First-principles data

formula, space group, case, theory, remark, result, observed
Sr2CaGa2P4, P1, -, MACE-MPA-0+D3(BJ) (machine-learned potential), -, energy of formation -0.92 eV/atom, -
Sc4AgZn5, P4/mmm, "neutral H interstitial (H_i), supercell size: 40 atoms, reference: pure elements", PET-OMAD-S (machine-learned potential), -, defect formation energy -0.28 eV, -
Ba3CaRu2O9, P-3m1, "Fe-for-Ru substitution (Fe_Ru), dopant: Fe, 16.7%", OFR2, -, density of states within about 0.4 eV of the Fermi level 0.179 states/eV per atom; net spin moment of the cell 0.000 μB; largest spin moment on one atom 2.168 μB, -
Hg3Zn5S6Se2, P3m1, "neutral Se vacancy (V_Se) (site 1 of 2), cell size N_atoms = 48", DFT-HSE06, -, calculated widest gap near the Fermi level 1.255 eV; calculated gap between filled and empty levels 1.255 eV, -
Ca2Rh6B, Fm-3m, "(111) surface, 18.7 Å film", DFT-r2SCAN, -, surface energy 1.61 J/m2, -
Sb4Se3Te3, Immm, "(010) surface, 9.1 Å film", HSEsol, doubtful: it includes the strain energy of another functional's geometry, surface energy 0.18 J/m2, -
AgHg2AlS4, I-42m, "Pb-for-Ag substitution (Pb_Ag), 1 out of 5", DFT-HSE06, -, calculated widest gap near the Fermi level 1.516 eV; calculated gap between filled and empty levels 0.000 eV, -
Nb3B2, P4/mbm, "Sc substituting for Nb (6-fold site), 1 in 18", DFT-PBEsol, -, density of states within about 0.4 eV of the Fermi level 0.374 states/eV per atom, -
LaYGeSe (11-20) surface, R3m, film thickness 8.4 Å, HSE12s, -, electron affinity 3.48 eV, -
SrMnSi (100) surface, P4/nmm, film thickness 7.9 Å, PBEsol+DMFT, -, calculated band gap 0.00 eV, -
LaAg5, P6/mmm, "Mg-for-Ag substitution (Mg_Ag) (6-fold site), 1 out of 30", DFT-PBEsol, -, density of states within about 0.4 eV of the Fermi level 0.629 states/eV per atom, -
Rh3Co4 (11-20) surface, R-3m, film thickness 3.9 Å, DFT (LDA), -, density of states within about 0.2 eV of the Fermi level 1.891 states/eV per atom; spin polarisation near the Fermi level -32.02 %; largest spin moment on one atom 1.962 μB, -
In7AlAs3Sb5, P3m1, "neutral Sb interstitial, 48-atom cell", r2SCAN50, doubtful, net spin moment of the cell 0.500 μB; largest spin moment on one atom 0.140 μB, -
Rh3PtAl4 (110) surface, P4/mmm, film thickness 4.1 Å, DFT-r2SCAN, -, density of states within about 0.2 eV of the Fermi level 0.456 states/eV per atom, -
zinc-blende BeSe, F-43m, "P substituting for Be, 1 in 27", DFT-HSE06, "doubtful: the run may have ended in a false, metastable or unconverged electronic or spin state", calculated widest gap near the Fermi level 1.338 eV; calculated gap between filled and empty levels 0.000 eV; net spin moment of the cell 0.250 μB; largest spin moment on one atom 0.095 μB, undoped BeSe (F-43m): band gap = 4.0 eV
Ca2SnO4 (100) surface, Pbam, film thickness 5.7 Å, optB88-vdW, -, electron affinity 3.63 eV, -
ZrTi2VN4 (11-20) surface, R-3m, film thickness 4.5 Å, DFT-r2SCAN, -, surface energy 2.76 J/m2, -
ScNiZn4, Pmma, "La-for-Sc substitution (La_Sc), 1 out of 4", DFT-r2SCAN, -, density of states within about 0.4 eV of the Fermi level 0.480 states/eV per atom, -
PdAl6Ge2, P31m, "neutral Ge vacancy, 27-atom cell, from the pure elements", rVV10, doubtful: it includes the strain energy of another functional's geometry, defect formation energy -0.11 eV, -
Ti2Pt3, Cmcm, "(001) surface, 4.6 Å film", vdW-DF-cx, doubtful: it includes the strain energy of another functional's geometry, surface energy 2.06 J/m2, -
Y2Pd6P3, P31m, "Hf-for-Y substitution (Hf_Y), 1 out of 6", DFT-r2SCAN, -, density of states within about 0.4 eV of the Fermi level 0.429 states/eV per atom, -
Fe8Pt2NiPd, C2/m, -, PET-OMat-S (machine-learned potential), -, bulk modulus 155 GPa, -
ScCo2In, P4/mmm, "neutral Sc vacancy (V_Sc), cell size N_atoms = 32", DFT-HSE06, -, density of states within about 0.4 eV of the Fermi level 0.344 states/eV per atom, -
Ba3AlN3, P6_3/m, "neutral Ba vacancy (V_Ba), cell size N_atoms = 42", MS0, -, calculated gap between filled and empty levels 0.000 eV, -